1. monoclinic NaCu₃S₂ in #12: PBE electron effective mass 0.19 m0
2. orthorhombic AuAlF₄ in #65: r2SCAN+D3(BJ) electron effective mass 0.81 m0